DFT results

With PBE, we obtain for Mg3GaBN4 in P2/m a net magnetization of 0.00 μB/atom.

Calculations on LuNpO4 in P4/mmm with r2SCAN (remark: the magnetic order is undecided) yield a net magnetization of 0.33 μB/atom.

With r2SCAN, we obtain for LaLuAl2O6 in Pmn21 a net magnetization of 0.00 μB/atom.

With r²SCAN+rVV10, we obtain for AlPO4 in P-3 a net magnetization of 0.00 μB/atom.